compound  symmetry  case  method  result
Lu2Cu2SrPbS6  Amm2  -  HSE06  density 6.295 g/cm³; mean distance to the nearest neighbour 2.504 Å; lattice constant a 10.06 Å; lattice constant b 3.897 Å; lattice constant c 12.98 Å; mean distance from the S site to its first shell of neighbours 2.516 Å
TaSb (tantalum antimonide)  P2_13  -  M06-SX  volume 20 Å³ per atom
HfTi3CrC5  R3m  -2.25% biaxial strain in the (0001) plane  r²SCAN  strain normal to the (0001) plane 1.442 %
MgHg2STe2  P3m1  -  PBEsol  density 6.465 g/cm³; mean distance to the nearest neighbour 2.675 Å; lattice constant a 4.424 Å; lattice constant c 10.80 Å; mean distance from the Mg site to its 4 nearest neighbours 2.649 Å